First-principles data

* GaAl2AsSb2 in P3m1: PET-OMat-S (machine-learned potential) (remark: without LO-TO splitting) highest zone-center phonon frequency 343 cm⁻¹
* Ni1 Pd1 Si1 in Amm2, no. 38: DFT-PBEsol (remark: without LO-TO splitting) highest zone-center phonon frequency 413 cm⁻¹
* C1 In2 S1 in R3m, no. 160: DFT-PBE (remark: without LO-TO splitting) highest zone-center phonon frequency 507 cm⁻¹
* Al1 Ga1 In1 P3 in P3m1, no. 156: PET-MAD-S 1.6 (machine-learned potential) (remark: without LO-TO splitting) highest zone-center phonon frequency 433 cm⁻¹
* Ag1 Br1 Cl3 Li3 in I4mm, no. 107: DFT-PBE (remark: without LO-TO splitting) highest zone-center phonon frequency 288 cm⁻¹
* Mg2 Ni1 Sn2 Zn1 in R3m, no. 160: PET-OMat-S (machine-learned potential) (remark: without LO-TO splitting) highest zone-center phonon frequency 241 cm⁻¹
* Se2 Sn1 Zn1 in R3m, no. 160: PET-MAD-S 1.6+D3(BJ) (machine-learned potential) (remark: without LO-TO splitting) highest zone-center phonon frequency 253 cm⁻¹
* Cu2 Ni2 Ru1 in C2/m, no. 12: SevenNet-l3i5 (machine-learned potential) (remark: without LO-TO splitting) highest zone-center phonon frequency 243 cm⁻¹
* ordered Ba₀.₂Sr₀.₈O in Immm, no. 71: MACE-MPA-0+D3(BJ) (machine-learned potential) (remark: without LO-TO splitting) highest zone-center phonon frequency 426 cm⁻¹
* Mo1 Si6 W2 in Fmmm, no. 69: DFT-PBEsol (remark: without LO-TO splitting) highest zone-center phonon frequency 444 cm⁻¹
* ScNbN2Br2 in Pmm2: PBE+D3(BJ) (remark: without LO-TO splitting) highest zone-center phonon frequency 646 cm⁻¹
* Al1 As1 Ga2 P2 in P3m1, no. 156: DFT-PBEsol (remark: without LO-TO splitting) highest zone-center phonon frequency 433 cm⁻¹